Computed values

## Si (silicon), Au-Te pair (Au_Si–Te_Si), charge +1, spin 1, about C3v symmetry, nucleus: Au with 3 Si at 2.40 Å and 1 Te at 2.74 Å, part of the defect and with the most spin
HSE06 results
remark: the ground state is unsure
net spin within the atom's Voronoi cell: 0.358 electrons
site-projected net spin of s character (PAW sphere): -0.010 electrons
PAW-sphere p spin population of the atom: 0.180 electrons
d contribution to the site's PAW-sphere spin magnetisation: 0.061 electrons